Calculated properties

| formula | symmetry | case | method | remark | result |
|---|---|---|---|---|---|
| monoclinic HfO<sub>2</sub> | P2<sub>1</sub>/c | O vacancy adjacent to a Sn-on-Hf substitution (VO–SnHf) | r2SCAN | - | (+2/0) thermodynamic transition level above the valence band edge 2.24 eV; (0/-1) thermodynamic transition level above the valence band edge 3.93 eV; (-1/-2) thermodynamic transition level above the valence band edge 4.34 eV |
| KS<sub>2</sub>O<sub>3</sub> | Cc | Cl-on-O substitution (ClO), at (0.12, 0.06, 0.44), Wyckoff 4a | DD-RSH-CAM | further charges may be stable | (+1/-1) thermodynamic transition level above the valence band edge 3.63 eV; (+1/-1) thermodynamic transition level below the conduction band edge 3.78 eV |
| MgCdO<sub>2</sub> | R-3m | Mg self-interstitial (Mg<sub>i</sub>) | HSE06 | further charges may be stable | (+2/+1) thermodynamic transition level above the valence band edge 2.62 eV; (+2/+1) thermodynamic transition level below the conduction band edge 0.31 eV |
| CsTmZnTe<sub>3</sub> | Cmcm | vanadium-on-Zn substitution | r2SCAN+rVV10 with HSE06 band edges | 4f levels left out | (+1/0) thermodynamic transition level above the valence band edge 0.64 eV; (+1/0) thermodynamic transition level below the conduction band edge 1.45 eV; (0/-1) thermodynamic transition level above the valence band edge 1.55 eV; (0/-1) thermodynamic transition level below the conduction band edge 0.54 eV |